Simulation summary

compound & symmetry & system & theory & remark & net spin moment of the cell [μB] & largest spin moment on one atom [μB] \\
\hline
Ga5AlN6 & P3m1 & Si substituting for N (site 6 of 6), 5.56% Si & vdW-DF-cx & doubtful: the moment doesn't fit the electron count, so bands are partly filled on this k-mesh & 0.750 & 0.271 \\
BaAl₂B₂O₇ & R32 & neutral Ba vacancy (V_Ba), calculated in a cell of 48 atoms & GGA-PBE & - & 1.986 & 0.147 \\
B₂Al₃P₄As & R3m & Ge substituting for P (Ge_P) (site 2 of 4), on 1 of 16 sublattice sites & r2SCAN+D3(BJ) & doubtful: the moment doesn't fit the electron count, so bands are partly filled on this k-mesh & 0.517 & 0.030 \\
ordered Sn₀.₅Si₀.₅O₂ & Cmmm & N substituting for O (N_O) (next to 1 Si), in-plane biaxial strain of +0.8%, (001)-oriented ({001} in the tetragonal setting), 1 of 16 sites doped & r2SCAN meta-GGA & - & 1 & 0.580 \\
H2NiO2 & P-3m1 & N substituting for O, under +0.75% of biaxial strain in the (0001) plane, 16.7% N & SCAN & - & 5 & 1.528 \\
CoCr2O4 & I41/amd & Sb substituting for Co, 1 in 4 & GGA-PBEsol & - & 16 & 2.818 \\
YScTa2O8 & P2 & neutral Ta vacancy (site 1 of 2), 24-atom cell & GGA-PBEsol & - & 5 & 0.662 \\
ordered Zr₀.₅Ti₀.₅O₂ & P2/c & vanadium substituting for Zr, on 1 of 6 sublattice sites & r2SCAN+rVV10 & - & 1 & 0.717 \\
Cd6SSe5 & R3 & Cu substituting for Cd (site 1 of 4), 1 in 12 & r2SCAN meta-GGA & doubtful: the moment doesn't fit the electron count, so bands are partly filled on this k-mesh & 0.552 & 0.212 \\
BiSbO4 & Cmmm & neutral Bi vacancy, 24-atom cell & r2SCAN meta-GGA & doubtful: the moment doesn't fit the electron count, so bands are partly filled on this k-mesh & 0.559 & 0.063 \\
ordered GaSe₀.₅S₀.₅ & P3m1 & Cd substituting for Ga (Cd_Ga) (site 4 of 4), on 1 of 16 sublattice sites & PBE+D3 & doubtful & 0.000 & 0.000 \\
zirconium oxide & P4₂/nmc & Nb substituting for Zr (Nb_Zr), on 1 of 8 sublattice sites & DFT-LDA & - & 0.971 & 0.407 \\
copper(I) chromite & C2/m & Sc substituting for Cr (Sc_Cr), on 1 of 8 sublattice sites & GGA-PBEsol & - & 3.001 & 2.686 \\
2H-MoSe2 & P63/mmc & Ta substituting for Mo, under +3.6% of biaxial strain in the (0001) plane, 1 in 8 & rev-vdW-DF2 & doubtful & 0.204 & 0.037 \\
CdInGaO4 & Imma & N substituting for O (next to 1 Cd, 1 Ga and 2 In), 1 in 16 & GGA-PBE & - & 1 & 0.400 \\
Cd₂MnS₃ & P3m1 & Cl substituting for S (Cl_S) (next to 3 Cd and 1 Mn), on 1 of 12 sublattice sites & GGA-PBEsol & not the ground state; doubtful: the moment doesn't fit the electron count, so bands are partly filled on this k-mesh & 19.12 & 4.537 \\